Computed values

Sc2Cd3SnO8 in Cm, #8 by SevenNet-0 (machine-learned potential) => energy of formation -2.0 eV per atom